Calculated properties

KRb3Pd2H4 (Amm2) was studied in rev-vdW-DF2, where its mh* (harmonic average over directions) equals 1.685 m_0.

triclinic Pb2SrBaBr8 (P-1, no. 2) was studied in rVV10, where its mh* (harmonic average over directions) equals 1.067 m_0, its G_Hill equals 7.22 GPa, its isotropic Young's modulus in the Voigt–Reuss–Hill (VRH) scheme equals 19.02 GPa, its highest zone-center phonon frequency of the computed cell equals 153.4 cm⁻¹, its alloy formation enthalpy from the C2/m parent compounds SrPbBr4 and BaPbBr4 equals 1.619 meV atom⁻¹ and its Poisson's ratio νH in the Hill approximation equals 0.317.

Within mBEEF, orthorhombic Ag2Na4BrCl5 (Cmmm, no. 65) is found to have a mh* (harmonic average over directions) of 0.694 m_0.

Within TM, Ba4Sr2Te3S3 (Cm) is found to have a mh* (harmonic average over directions) of 0.485 m_0.

Na2MgZrS4 (P2/m) was studied in r2SCAN+D3(BJ), where its mh* (harmonic average over directions) equals 0.703 m_0.

monoclinic AuCaO2 (C2/m, no. 12) was studied in DFT (LDA), where its mh* (harmonic average over directions) equals 0.584 m_0.

Al3BNP3 (Cm) was studied in MS2, where its mh* (harmonic average over directions) equals 0.388 m_0.

orthorhombic Ca2SiO4 (dicalcium silicate) (Pbam, no. 55) was studied in DFT (PBEsol), where its mh* (harmonic average over directions) equals 1.864 m_0, its G_Hill equals 85.52 GPa, its isotropic Young's modulus in the Voigt–Reuss–Hill (VRH) scheme equals 215.4 GPa, its Poisson's ratio νH in the Hill approximation equals 0.259 and its longitudinal wave velocity of the polycrystalline aggregate equals 8.399 km s⁻¹. When Ca2SiO4 (phase not stated) is measured, the Young's modulus is 140 GPa.